Calculated properties

Q: What does r2SCAN+rVV10//rev-vdW-DF2 give for Ru(cod)(CO)3 adsorbed on Ru(0001) (cod: 1,5-cyclooctadiene) (remark: the same calculation in rev-vdW-DF2 missed its lab check; a ligand is bound by another atom than usual)?
A: The adsorption energy E_ads (negative = bound) is -4.78 eV and the formation energy referenced to solid Ru and gas-phase CH4, H2O and H2 is 10.87 eV.

Q: What does HSE06-D3//r2SCAN+rVV10 give for imidazole adsorbed on 4H-SiC(0001), with one OH on each top Si atom (coverage 1.02 per nm², intact) (remark: not checked against measurements; an idealized termination)?
A: The adsorption energy (negative if bound) is -0.50 eV.

Q: What does rev-vdW-DF2//r2SCAN+rVV10 give for XeF2 on 2×1-reconstructed Si0.5Ge0.5(100) with both atoms of each dimer capped by one Cl (molecularly adsorbed at 0.82 per nm²) (remark: not checked against measurements; one random arrangement of the alloy; at best metastable, as a reacted form is lower in r2SCAN+rVV10)?
A: The adsorption energy (negative if bound) is -0.33 eV.

Task: estimate the RPBE//rev-vdW-DF2 result for TaBr3 on N-terminated ε-TaN(10-11) (remark: the same calculation in rev-vdW-DF2 missed its lab check).
Answer: adsorption energy E_ads (negative = bound) -4.13 eV and reaction energy of formation from solid tantalum, gaseous HBr and gaseous H2 -4.38 eV

Q: What does RPBE-D3//r2SCAN+rVV10 give for HCl(ads) on surface-fluorinated monoclinic-phase ZrO2(-111) with 18.0 F per 100 Å² (molecularly adsorbed at 0.75 per nm²) (remark: not checked against measurements; the surface is metastable, as it has a lower form; a bond of the surface opens)?
A: The adsorption energy (negative if bound) is -0.18 eV.

Task: estimate the HSE06-D3//r2SCAN+rVV10 result for Si(OEt)4 adsorbed on hydroxylated anatase TiO2(001), with 4.7 terminal OH per nm² (coverage 0.78 per nm², intact) (remark: not checked against measurements; the real surface's reconstruction is left out).
Answer: adsorption energy (negative if bound) -1.80 eV

Q: What does r2SCAN+rVV10 give for Zr(NEtMe)4 adsorbed on bare MgO(100) (coverage 0.71 per nm², intact) (remark: not checked against measurements)?
A: The adsorption energy (negative if bound) is -1.85 eV.

Task: estimate the r2SCAN+rVV10 result for CF3COOH on clean NiAl(110) (molecularly adsorbed at 1.08 per nm²) (remark: this method missed its lab check).
Answer: adsorption energy (negative if bound) -1.38 eV

Q: What does rev-vdW-DF2//r2SCAN+rVV10 give for Ru(EtCp)2 adsorbed on bare Ge(100), with buckled dimers (p(2×2)) (molecularly adsorbed at 0.78 per nm²) (remark: the same calculation in r2SCAN+rVV10 missed its lab check)?
A: The adsorption energy (negative if bound) is -0.95 eV.

Task: estimate the RPA@PBEsol//r2SCAN+rVV10 result for atomic O adsorbed on hydroxylated monoclinic HfO2(-111), with 2.3 terminal OH and 2.3 bridging OH per nm² (coverage of 0.76 nm⁻²) (remark: not checked against measurements).
Answer: adsorption energy (negative if bound) -2.17 eV

Task: estimate the r2SCAN+rVV10 result for NO adsorbate on non-crystalline SiO2 with an areal density of 4.1 OH groups per nm² (molecularly adsorbed at 0.69 per nm²) (remark: this method missed its lab check; one small patch, and a learned potential made the glass; the surface is metastable, as it has a lower form).
Answer: adsorption energy (negative if bound) -0.28 eV

Task: estimate the r2SCAN+rVV10//rev-vdW-DF2 result for WF4 adsorbed on W(110) (remark: the same calculation in rev-vdW-DF2 missed its lab check).
Answer: adsorption energy E_ads (negative = bound) -4.85 eV and reaction energy of formation from solid tungsten, gaseous HF and gaseous H2 -4.57 eV